DFT results

At the RPA@r²SCAN level, BaPt₄Au in No. 187 shows a ΔH_mix relative to BaPt₅ (P6/mmm) and BaAu₅ (P6/mmm) of -16.82 meV per atom.